DFT results

Formula; Symmetry; Case; Method; Atomic volume [Å³/atom]
Cs₂F₅Zn; #123; -; HSE03; 22
Rb2AsOF5; I4mm; -; SevenNet-0+D3(BJ) (machine-learned potential); 18
Ga₂MgSrZn; #119; +0.75% (110) biaxial strain; rev-vdW-DF2; 22
AlCu₂GaO₄; #82; -; DFT-PBEsol; 11
Fe₄HfSi₃; #123; -3% (001) biaxial strain; DFT (r2SCAN); 11
BaMgBiBr; R-3m; -; hybrid DFT (HSE06); 36
AlCu₂Ni; #139; -; hybrid DFT (HSE06); 12
AgInSe₃Sr; #63; -; HSE12+SOC; 25